Calculations on GaSc3Cu4O8 in P-3m1, #164 with MACE-MPA-0 (machine-learned potential) yield a bulk modulus of 137 GPa. With LAK, we obtain for CoMo2 in Fm-3m, #225 a density of states within about 0.2 eV of the Fermi level of 1.292 states/eV per atom and a mean Fermi velocity of 3.164 10⁵ m/s. With DFT-LDA, we obtain for MnS in P63/mmc (remark: doubtful) a density of states within about 0.2 eV of the Fermi level of 0.300 states/eV per atom. With DFT-LDA, we obtain for alpha-rhombohedral B (-1.6% biaxial strain in the (10-10) plane) a mean electron mass of 2.27 electron masses. In experiments on unstrained B (β-rhombohedral, R-3m), the electron mass is 4.5 m_e. With DFT-LDA, we obtain for PdK2C2 in P-3m1, #164 a lowest optical phonon at the zone centre (negative if imaginary) of 55.87 cm⁻¹. With r²SCAN, we obtain for GaS in I4/mcm, #140 (at 2 GPa) a lattice constant a of 7.364 Å, a lattice constant c of 5.943 Å, a density of 4.196 g/cm³, a mean distance to the nearest neighbour of 2.457 Å and a mean distance from the Ga site to its first shell of neighbours of 3.043 Å. Experiment gives GaS (hexagonal (lamellar), P63/mmc) at ambient pressure a density of 3.86 g/cm³. With PW91, we obtain for a sheet of InGaSe2 a computed smallest direct gap of 1.586 eV. With GGA-PBEsol, we obtain for BiNaS2 in R-3m, #166 a lowest optical phonon at the zone centre (negative if imaginary) of 92.12 cm⁻¹ and a mean electronic relative permittivity of 8.628. With r2SCAN+D3(BJ)-ATM, we obtain for MgZnO2 in C2/m (+2% uniaxial strain along [010]) a volume of 10 Å³ per atom. Calculations on VInGe2 in R3m, #160 with r²SCAN yield a density of states within about 0.2 eV of the Fermi level of 0.461 states/eV per atom and a mean Fermi velocity of 4.577 10⁵ m/s. Calculations on Ga2AlSb3 in P63mc with r2SCANh yield a computed smallest direct gap of 0.842 eV. With DFT-LDA, we obtain for Ag2SrSi2 in I4/mmm, #139 (at 3 GPa) a density of states within about 0.2 eV of the Fermi level of 0.274 states/eV per atom. With MACE-MPA-0 (machine-learned potential), we obtain for Al2ScYO6 in P-3m1, #164 an energy of formation of -3.4 eV per atom. Calculations on wurtzite ZnSe in P63mc, #186 with TPSS yield an energy of formation of -0.7 eV per atom. Experiment gives ZnSe (F-43m) a formation enthalpy of -163 kJ/mol (298 K). Calculations on Fe7Cr5Y in Imm2, #44 (+2% biaxial strain in the (001) plane, other dimensions held) with rSCAN (remark: doubtful) yield a net moment of 0.7 μB per atom. With PET-OMAD-S (machine-learned potential), we obtain for SnMgN2 in R3m, #160 an energy of formation of -0.3 eV per atom. Calculations on Nb5Si3 in P63/mcm, #193 with GGA-PBE yield a lattice constant a of 7.565 Å, a lattice constant c of 5.273 Å, a density of 6.975 g/cm³ and a mean distance to the nearest neighbour of 2.614 Å. In experiments on it, a = 7.536, c = 5.248 Å (γ, Mn5Si3 type (D88)) and the density is 7.05 g/cm³ (hexagonal, stabilized by carbon, nitrogen and boron). Calculations on ordered Cd0.5Hg0.5S in F-43m, #216 with MACE-MPA-0+D3(BJ) (machine-learned potential) yield an energy of formation of -0.4 eV per atom. With GGA-PBE, we obtain for ordered Na0.5Li0.5NbO3 in R3, #146 a mean electron mass of 1.47 electron masses. Calculations on Ga2CaP2 in P63/mmc, #194 with CHGNet 0.3.0 (machine-learned potential) yield a volume of 21 Å³ per atom. With GGA-PBE, we obtain for Ni2GaBi in Pmn21 a computed band gap of 0.0 eV. Calculations on a sheet of Mo2ReS5Se (+1.6% biaxial strain in its plane) with GGA-PBEsol (remark: doubtful) yield a density of states within about 0.2 eV of the Fermi level of 0.322 states/eV per atom. With GGA-PBEsol, we obtain for LuYAl2O6 in P4/mmm (at 1.5 GPa) a change in volume of -0.677 %. With DFT-LDA, we obtain for a sheet of AsSbSTe2 a lattice constant a of 3.974 Å, a mean distance to the nearest neighbour of 2.768 Å, a height between the outermost atoms of 6.844 Å, a shortest distance from Sb to its first shell of neighbours of 2.655 Å and a longest distance from Sb to its first shell of neighbours of 2.655 Å. With r²SCAN, we obtain for RbBSe3 in P21/c, #14 (+1.6% biaxial strain in the (100) plane) a longest distance from Se to its first shell of neighbours of 2.091 Å and a strain normal to the (100) plane of -1.015 %. Calculations on Ni7Co2Fe3 in P-4m2, #115 with GGA-PBEsol yield an energy of formation of -0.1 eV per atom. With PET-MAD-S 1.6 (machine-learned potential), we obtain for AgIr8La3 in R3m, #160 (remark: without LO-TO splitting) a top optical phonon of 232 cm⁻¹. Calculations on Ti2ZrPb3O9 in P4/mmm, #123 with MACE-MPA-0+D3(BJ) (machine-learned potential) yield a lowest optical phonon at the zone centre (negative if imaginary) of -195.1 cm⁻¹. With GGA-PBEsol, we obtain for Al2BiLa3O9 in P4/mmm, #123 (remark: doubtful) a density of states within about 0.4 eV of the Fermi level of 0.259 states/eV per atom. With PET-OMat-S (machine-learned potential), we obtain for Hg2Zn2S3Se in P3m1 a volume of 24 Å³ per atom. With HSE, we obtain for ordered ScTa0.5Nb0.5O4 in P1, #1 a computed band gap of 4.5 eV. Calculations on CuPt2Mo2 in I4mm, #107 with RPBE yield a density of states within about 0.2 eV of the Fermi level of 0.612 states/eV per atom.